DFT (PBEsol) gives the (101̄0) surface plane of Ga₂Ti₆As in P6̄2m, #189 (18.1 Å film) a calculated band gap of 0.00 eV. DFT (r2SCAN) predicts that Zr substituting for Sc in Sc3RhPt3 in R-3 (16.7% Zr) has an a of 12.25 Å, a c of 5.555 Å, an average distance from the dopant site to its 8 nearest neighbors of 2.786 Å and a relative variation of the volume per atom of 0.869 %. r2SCAN+SOC predicts that Sc substituting for Ta (Sc_{Ta}) (14-fold site) in VTa₈ in I4/mmm, #139 (1 in 24) has a D(E) averaged from about 0.4 eV below to about 0.4 eV above EF of 1.367 states/eV per atom. DFT (r2SCAN) gives a neutral vacancy on the Al sublattice (V_{Al}) (4-fold site) in Al₃ZnBa in I4mm, #107 (45-atom cell) a D(E) averaged from about 0.4 eV below to about 0.4 eV above EF of 0.332 states/eV per atom. mBEEF gives RbTlIn2I3Cl in Pm (remark: doubtful: the cell and its end members may not have kept one structure) an alloy formation enthalpy from the P2/m parent compounds RbTlIn₂I₄ and RbTlIn₂Cl₄ of 11.80 meV atom⁻¹. DFT (r2SCAN) gives Ge substituting for Mn (Ge_{Mn}) in Al₆Mn in Cmcm, #63 (1 in 6) an a of 7.501 Å, a cell parameter along the b axis of 6.541 Å, a c of 8.697 Å, an average distance from the dopant site to its 10 nearest neighbors of 2.700 Å and a relative variation of the volume per atom of 1.989 %. AM05 gives the (11-20) surface of MgHg2Zn2Te5 in R3m (6.7 Å film) a calculated Eg (direct) of 1.631 eV. r2SCAN+SOC predicts that As substituting for Cu (As_{Cu}) in Al₃Cu₂ in P3̄m1, #164 (1 in 12) (remark: doubtful) has a substitution energy E_sub of 1.49 eV. vdW-DF3-opt1 predicts that the (100) surface of MgLaRhSi2 in I-4m2 (10.3 Å film) has a D(E) averaged from about 0.2 eV below to about 0.2 eV above EF of 0.609 states/eV per atom. HISS gives the (110) surface plane of CoIr₂Ru in P4/mmm, #123 (3.8 Å film) a calculated band gap of 0.00 eV. DFT (PBEsol) gives a slab cut parallel to the (110) plane of PdIrNb₂ (about 8 Å thick, with Ta for the outermost Nb) a WF of 4.43 eV. DFT (PBEsol) gives the (101) surface plane of ZnCu₂I₄ in I4̄2m, #121 (21.3 Å film) an ionization energy of 5.20 eV. DFT (PBEsol) gives the (112̄0) surface plane of BaSiF₆ in R3̄m, #166 (10.8 Å film) a γ_surf of 0.26 J/m^2. DFT (PBEsol) gives the (101̄0) surface plane of Ca₂SrTe₃ in P3̄m1, #164 (11.8 Å film) a calculated Eg (direct) of 0.725 eV. hybrid DFT (HSE06) gives Ir substituting for Ga (Ir_{Ga}) in hexagonal GaP (1 in 18) a calculated ε(lowest unoccupied) − ε(highest occupied) of 0.000 eV. hybrid DFT (HSE06) gives the (101̄0) surface plane of Ga₃PtNb₂ in P6₃/mmc, #194 (8.9 Å film) (remark: doubtful: it includes the strain energy of another functional's geometry) a γ_surf of 1.80 J/m^2.